Simulation summary

With r2SCAN meta-GGA, we obtain for CaCr2O7 [P21] an elastic constant (C11) of 65.5 GPa, an elastic constant (C12) of 13.3 GPa, an elastic constant (C13) of 23.1 GPa, an elastic constant (C22) of 63.9 GPa, an elastic constant (C23) of 6.9 GPa and an elastic constant (C33) of 78.3 GPa.

Calculations on RbAu(IO3)4 [C2, #5] with r2SCAN meta-GGA yield an elastic constant (C11) of 48.7 GPa, an elastic constant (C12) of 10.8 GPa, an elastic constant (C13) of 8.9 GPa, an elastic constant (C22) of 26.0 GPa, an elastic constant (C23) of 15.5 GPa and an elastic constant (C33) of 51.1 GPa.